MnGeTe₃ in #148 was studied in DFT (PBE), where its volume per atom equals 29 Å3/atom.